According to r2SCAN+rVV10, Rb3Cd2Cl7 (I4/mmm) has a crystal density of 3.44 g/cc, a formation energy ΔE_cp relative to the most competing phases of 14 meV per atom and an atomisation energy per atom of 3.09 eV/atom.
At the r2SCAN level, ordered Mg₀.₅Zn₀.₅O (R3̄m) shows a crystal density of 5.31 g/cc, a formation energy ΔE_cp relative to the most competing phases of 51 meV per atom and an atomisation energy per atom of 4.47 eV/atom.
At the r2SCAN level, tetragonal potassium azide shows a crystal density of 2.07 g/cc, a formation energy ΔE_cp relative to the most competing phases of -41 meV per atom and an atomisation energy per atom of 4.00 eV/atom. Experimentally, it has a density of 2.04 g/cm³ (body-centred tetragonal).
At the r2SCAN+D3 level, titanium oxysulfate (TiO(SO₄)) (Cmcm) shows a crystal density of 2.75 g/cc. Measurements on TiO(SO4) (orthorhombic, Pmn21) find a density of 2.96 g/cm³.
At the r2SCAN+U level, lanthanum cobalt manganite (La₂CoMnO₆) (R3̄) shows a crystal density of 6.86 g/cc.
At the r2SCAN+rVV10 level, Ba₇CaO₂₄Ti₈ (R3m) shows a crystal density of 5.80 g/cc, a formation energy ΔE_cp relative to the most competing phases of 13 meV per atom and an atomisation energy per atom of 6.62 eV/atom.
At the r2SCAN level, Sc3CoC4 (Immm) shows a crystal density of 4.55 g/cc, a formation energy ΔE_cp relative to the most competing phases of -50 meV per atom, an atomisation energy per atom of 6.44 eV/atom and a density of states at the Fermi level of 0.26 per eV per atom.
According to r2SCAN, GeMoSi (I4mm) has a crystal density of 7.67 g/cc, a formation energy ΔE_cp relative to the most competing phases of 58 meV per atom, an atomisation energy per atom of 4.98 eV/atom and a density of states at the Fermi level of 0.07 per eV per atom.
At the r2SCAN+rVV10 level, GaO(OH) (R3m) shows a crystal density of 4.90 g/cc, a formation energy ΔE_cp relative to the most competing phases of 31 meV per atom and an atomisation energy per atom of 4.52 eV/atom. In the lab, GaO(OH) (orthorhombic, Pnma) shows a density of 5.23 g/cm³ (298 K).
According to r2SCAN+rVV10, CoTaTe₂ (P2₁/c) has a crystal density of 9.00 g/cc, a formation energy ΔE_cp relative to the most competing phases of 83 meV per atom, an atomisation energy per atom of 4.89 eV/atom and a density of states at the Fermi level of 0.21 per eV per atom.
According to r2SCAN, Ge₂IrLu (Cmcm) has a crystal density of 11.33 g/cc, a formation energy ΔE_cp relative to the most competing phases of 111 meV per atom, an atomisation energy per atom of 5.47 eV/atom and a density of states at the Fermi level of 0.36 per eV per atom.
According to r2SCAN, Ba2Au4H (P-6m2) has a crystal density of 10.15 g/cc, a formation energy ΔE_cp relative to the most competing phases of 43 meV per atom, an atomisation energy per atom of 3.54 eV/atom and a density of states at the Fermi level of 0.22 per eV per atom.
According to PBE, HgS₄TaTl (I4̄) has a crystal density of 5.67 g/cc, a formation energy ΔE_cp relative to the most competing phases of 71 meV per atom and an atomisation energy per atom of 3.77 eV/atom.
At the r2SCAN+rVV10 level, thallium arsenic selenide (Tl₃AsSe₃) (R3m) shows a crystal density of 7.63 g/cc, a formation energy ΔE_cp relative to the most competing phases of -24 meV per atom and an atomisation energy per atom of 2.97 eV/atom. When Tl3AsSe3 (R3m) is measured, the density is 7.7 g/cm³.
At the r2SCAN level, CaN₂Ta (P6₃/mmc) shows a crystal density of 8.62 g/cc, a formation energy ΔE_cp relative to the most competing phases of 30 meV per atom and a density of states at the Fermi level of 0.30 per eV per atom.
At the r2SCAN level, H₆HfNaRu (I4̄) shows a crystal density of 6.85 g/cc, a formation energy ΔE_cp relative to the most competing phases of 61 meV per atom, an atomisation energy per atom of 3.38 eV/atom and a density of states at the Fermi level of 0.35 per eV per atom.